Simulation summary

Task: estimate the r²SCAN result for Ba on Li's site in ferroelectric LiTaO3 [R3c] (remark: this charge state isn't settled).
Answer: Ba–O nearest-neighbour bond length for charge 0 2.36 Å and distance of the Ba atom from the lattice site, charge 0 0.51 Å